Computed values

[DD-RSH-CAM] 4H-CSi (P6_3mc, No. 186), Ir-for-Si substitution (Ir_Si), lattice site of multiplicity 2 and Wyckoff letter b, bonded to 4 C, bond lengths averaging 1.89 Å: emission width at 300 K (hole capture at charge 0) = 0.39 eV
[PBEsol on HSE06 geometries] alpha-quartz O2Si, N–N complex (N_O–N_O), charge -1, spin 1/2, about C1 symmetry, nucleus: O with 2 Si at 1.59 to 1.65 Å, 2.73 Å from the atom with the most spin (remark: HSE06, which gave the structure, may spread the hole too far): isotropic ¹⁷O hyperfine coupling a = 3.01 MHz, axial ¹⁷O hyperfine coupling b (A∥ = a + 2b) = -1.67 MHz, quadrupole coupling eQVzz/h of ¹⁷O = -4.68 MHz, net spin on the atom (in its Voronoi cell) = 0.007 electrons
[scalar-relativistic r2SCAN] an isolated pair of neutral Be and Pt atoms, lowest electronic state found: energy of the next electron configuration found above the lowest (0.15 Å apart) = 0.32 eV, energy of the next electron configuration found above the lowest (0.2 Å apart) = 0.19 eV, energy of the next electron configuration found above the lowest (0.25 Å apart) = 0.12 eV, energy of the next electron configuration found above the lowest (0.3 Å apart) = 0.12 eV, energy of the next electron configuration found above the lowest (0.35 Å apart) = 0.48 eV, energy of the next electron configuration found above the lowest (0.4 Å apart) = 0.77 eV
[LAK on r2SCAN geometries] In-site-doped InP (F-43m) with 7.3×10²⁰ Be atoms per cm³ (3.7% of that sublattice), ordered doping with neutral centers, lattice parameters constrained to undoped r2SCAN+rVV10 values, excluding spin-orbit coupling (remark: not checked against measurements): Fermi level below the valence band edge (undoped host with as many holes in jellium) = 0.184 eV
[DD-PBE0] interstitial H in amorphous In-Ga-Zn oxide (In:Ga:Zn = 1:3:6), 154-atom sample no. 5, Fermi level at the conduction band minimum, against ½H2 (remark: a learned potential made the glass; the activation energy is too high, to judge by measurements; the highest saddle's energy is only estimated): lowest formation energy plus long-range migration barrier (charge +1) = 0.89 eV
[DFT-LDA] rutile TiO2 with 2 Sc for Ti and 1 O vacancy in 8 formula units, lowest arrangement found, (001) film at 0% biaxial strain, space group Imm2 (remark: not checked against measurements): strain energy relative to the stress-free cell = 0.0 meV per formula unit, mean in-plane stress (positive if tensile) = 0.0 GPa
[a collision-limit estimate on PBE0-D3(BJ)] gas-phase reaction AsH2(SMe) → AsH2 + SMe (remark: not checked against measurements): log10 of an upper bound on the high-pressure rate constant in s⁻¹ (200 °C) = -8.5, log10 of an upper bound on the high-pressure rate constant in s⁻¹ (300 °C) = -3.9, log10 of an upper bound on the high-pressure rate constant in s⁻¹ (400 °C) = -0.7
[r2SCAN+rVV10] Ta adatom on Cu(111) (remark: this method missed its lab check on barriers): hopping diffusion barrier in the easiest direction = 0.027 eV
[r2SCAN+rVV10] adsorbate-free Co(0001), C atom (in C5MoO5; bonded to O and Mo; one of 2 alike) of reacted Mo(CO)6 (split into C5MoO5 (on Co) and CO (on Co)), adsorbed at an areal density of 1.19/nm² (remark: other products may be lower): bond length C-O = 1.14 Å, bond length C-Mo = 2.01 Å, height above the adsorbate-free surface's top heavy atom = 3.9 Å
[B2GP-PLYP-D3(BJ)//ωB97X-D3(BJ)] the gas-phase dissociative electron attachment e⁻ + MoCl2(NCMe) → MoCl(NCMe) + Cl⁻, NCMe: acetonitrile (remark: not checked against measurements; a ground state's spin is unsure): thermochemical threshold energy at 0 K = 0.85 eV
[RPBE on r2SCAN geometries] tantalum carbide (TaC) (Fm-3m, No. 225), Ni-for-C substitution (Ni_C) (remark: not checked against measurements): solution energy (against bulk Ni and diamond) = 2.41 eV
[rev-vdW-DF2] surface reaction CH2CHCH(a) → C2H2(a) + CH2(a) over Si-terminated IrSi(011) (axes b < a < c): C-C distance in the transition state (breaking bond) = 2.02 Å, magnitude of the transition state's imaginary frequency (rigid slab) = 338 cm-1, net Bader charge on the adsorbate in the transition state = -1.32 e, zero-point correction to the forward barrier = -0.09 eV
[DFT (PBEsol)] 3-atom Rh cluster on β-Si3N4(0001) with 6.0 Si-H and 6.0 NH per nm², energetically lowest form found, including reactive binding to the surface (remark: the same calculation in r2SCAN+rVV10 missed its lab check; it reacts with the surface, and a lower structure may well be missing): binding energy per atom against isolated adatoms (positive if bound) = 1.22 eV, energy per atom relative to the bulk metal = 1.71 eV, binding energy per atom against free atoms (positive if bound) = 4.97 eV
[binary-encounter-Bethe (BEB) theory on Hartree-Fock orbitals with an ωB97M-V threshold] gaseous SiH3Br, name: bromosilane (remark: not checked against measurements): total electron-impact ionization cross section at 12 eV = 0.363 Å², total electron-impact ionization cross section at 15 eV = 1.50 Å², total electron-impact ionization cross section at 20 eV = 3.73 Å², total electron-impact ionization cross section at 30 eV = 6.52 Å², total electron-impact ionization cross section at 50 eV = 8.30 Å², total electron-impact ionization cross section at 70 eV = 8.37 Å²
[ωB97X-D3(BJ)] gaseous RuCl2(OH)⁻, quintet, anion of: dichloro(hydroxo)ruthenium: zero-point energy = 0.380 eV, lowest harmonic wavenumber = 59 cm-1, highest harmonic wavenumber = 3886 cm-1
[r2SCAN+rVV10] bare TiC(100), etch step HF(g) → F (on 1 Ti) + H (on 1 C) (HF breaking its H-F bond), 1.21 nm² cell (remark: not checked against measurements): activation barrier (from the adsorbed state) = 0.02 eV, transition-state energy (relative to the separated reactants) = -0.53 eV, reverse barrier = 0.75 eV
[PBEsol ΔSCF on r2SCAN geometries] wurtzite OZn, H in an interstitial position (H_i), charge +1, atom: O with 1 H at 0.97 Å and 3 Zn at 2.05 Å, 1.0 Å from the defect (remark: such values missed their lab check; r2SCAN's shift here is over 25% off that measured for like bonds): core-level O 1s binding-energy shift (relative to the perfect crystal) = 2.13 eV
[LAK with a full core hole on r2SCAN geometries] amorphous InGaZnO_x (In/Ga/Zn molar ratio 1/2/1), O atom (neighbours Ga at 2.00 Å (which has 5 O), Zn at 2.09 Å (4 O), Ga at 2.10 Å (5 O), In at 2.10 Å (5 O)), defect-free quenched configuration #1, spectral broadening 1 eV, measured ZnO peak used as the energy calibration standard (remark: not checked against measurements; a learned potential made the glass): peak cross-section of the O K-edge absorption (1st of 3 peaks) = 1.04 Mb, peak cross-section of the O K-edge absorption (2nd of 3 peaks) = 0.59 Mb, peak cross-section of the O K-edge absorption (3rd of 3 peaks) = 0.93 Mb
[ωB97M-V//ωB97X-D3(BJ)] gas-phase dissociative electron attachment e⁻ + ZrCl2(NMe2)2 → ZrCl2(NMe2)⁻ + NMe2 (remark: not checked against measurements): thermochemical threshold energy at 0 K = 2.95 eV
[a collision-limit estimate on ωB97M(2)//PBE0-D3(BJ)] gas-phase reaction Ru(chd)(CO)3 → Ru(CO)3 + chd, chd: 1,3-cyclohexadiene (remark: not checked against measurements): log10 of an upper bound on the high-pressure rate constant in s⁻¹ (200 °C) = -13.0, log10 of an upper bound on the high-pressure rate constant in s⁻¹ (300 °C) = -7.1, log10 of an upper bound on the high-pressure rate constant in s⁻¹ (400 °C) = -3.0
[transition-state theory on HSE06-D3(BJ)//r2SCAN+rVV10] amorphous Al2O3 with 7.2 OH per 100 Å² of surface, reaction O-H* + MoF6 → O-MoF5* + HF at a full inhibitor layer of ethanol (bound by EtOH + OH* → C2H5O* + H2O; 5.4 per nm²), less one molecule per cell,, 10 Pa gas pressure, 1.11 nm² cell (remark: not checked against measurements; one patch of a glass that a learned potential made; the slab has a lower form; with estimated vibrations): log10 of the net rate per site in s⁻¹, ignoring competing reactions (250 °C) = -9.2, log10 of the net rate per site in s⁻¹, ignoring competing reactions (400 °C) = -7.4, log10 of the net rate per site in s⁻¹, ignoring competing reactions (550 °C) = -6.3
[transition-state theory on HSE06//r2SCAN+rVV10 with r2SCAN+rVV10's prefactor] a single Si adatom on bare AlN(10-10) (remark: the same calculation in r2SCAN+rVV10 missed its lab check on barriers): rate per path of hopping in the second easiest direction (25 °C) = 5.6e-23 s⁻¹, rate per path of hopping in the second easiest direction (100 °C) = 7.2e-16 s⁻¹, rate per path of hopping in the second easiest direction (250 °C) = 9.2e-08 s⁻¹, rate per path of hopping in the second easiest direction (400 °C) = 0.0029 s⁻¹
[HSE06 (relaxed in HSE06)] H interstitial in low-density amorphous InGaZnO4 (5.24 g/cm³), N = 168 atoms, sample 7, E_F − E_CBM = 0, with respect to ½H2 (remark: a learned potential made the glass; the activation energy is too high, to judge by measurements): lowest formation energy plus long-range migration barrier (charge +1) = 0.40 eV
[ωB97X-D3(BJ)] gaseous Si(OMe)3(O2CH)⁺, doublet, cation of: (formato)trimethoxysilane: Hirshfeld charge on the Si atom = 0.64 e, least positive Hirshfeld charge on one methoxo ligand = -0.02 e, most positive Hirshfeld charge on one methoxo ligand = 0.17 e, Hirshfeld charge on the formato ligand = 0.22 e, Hirshfeld spin population on the Si atom = 0.01, lowest Hirshfeld spin population on one methoxo ligand = 0.00